First-principles data

Task: estimate the optB88-vdW result for Sc substituting for Ge in A15 Nb3Ge in Pm-3n (1 in 8).
Answer: density of states within about 0.4 eV of the Fermi level 1.024 states/eV per atom